1. Pb2ZrTiO6 (Fm-3m): r2SCAN (remark: doubtful) CBM effective mass 0.78 mₑ
2. Ti₂Y₂O₃S₃ (P-4m2), at 7.5 GPa: PBEsol DOS near EF (about ±0.2 eV) 0.555 states/eV per atom, spin polarization near the Fermi level -8.56 %, largest on-site spin moment 0.112 Bohr magnetons
3. Be₂MgP₂ (P-3m1), -0.8% uniaxial strain along [11-20]: CHGNet 0.3.0+D3(BJ) (machine-learned potential) volume per atom 13.7 A^3/atom
4. B2 ZnAu (Pm-3m): LDA DOS near EF (about ±0.2 eV) 0.239 states/eV per atom
5. ZrTe₂, two-dimensional structure, +1% uniaxial strain along a shortest lattice vector: CHGNet 0.3.0 (machine-learned potential) (remark: without LO-TO splitting) ω_max(Γ) 122 cm⁻¹
6. CrCl₃, two-dimensional structure, on the lattice of CrBr3: HSEsol theoretical band gap 3.57 eV
7. K2TaVO6 (Amm2), -1.5% biaxial strain in the (001) plane: PET-OMAD-S (machine-learned potential) volume per atom 12.0 A^3/atom
8. Zn₆K₂O₇ (P4₂/mnm), -2.4% biaxial strain in the (001) plane: MACE-MPA-0 (machine-learned potential) elastic strain energy 6.328 meV per atom, mean in-plane stress (negative in compression) -3.091 GPa
9. HfSnSe2S2, sheet, +1.6% uniaxial strain in its plane, at right angles to a shortest lattice vector, other dimensions held: HSE06 (remark: doubtful) ionization potential (IP) 6.52 eV
10. GeSc₂SeTe₃, two-dimensional structure: rev-vdW-DF2 (remark: doubtful) electron work function 5.77 eV
11. ordered SrBr₁.₅I₀.₅ (P-6m2), +1.5% biaxial strain in the (10-10) plane: LDA mh* (harmonic average over directions) 2.460 mₑ, elastic strain energy 2.807 meV per atom, mean in-plane stress (negative in compression) 0.679 GPa
12. MoZrO₅ (Pm): LDA mh* (harmonic average over directions) 1.814 mₑ
13. NiFe₂B₃ (Cmcm), -4.5% biaxial strain in the (001) plane: PBE a-axis lattice constant 2.737 Å, unit cell dimension b 6.981 Å, unit-cell edge length c 9.539 Å, mass density 7.392 g/cm^3, average distance from each atom to its closest neighbor 1.932 Å, shortest B–neighbor distance in the first coordination shell 1.830 Å
14. HfCe₂O₆ (P-3m1): PBEsol theoretical lowest direct band-gap energy E_dir 1.750 eV
15. V₃HfSi₄ (Pmm2), -1% biaxial strain in the (100) plane: PBE distance from V to its farthest first-shell neighbor 3.210 Å, perpendicular strain ε⊥ along the (100) normal 1.535 %
16. Hf₂ZrSr₃O₉ (P4/mmm), -2.25% biaxial strain in the (110) plane: MACE-MPA-0 (machine-learned potential) elastic strain energy 14.95 meV per atom, mean in-plane stress (negative in compression) -7.659 GPa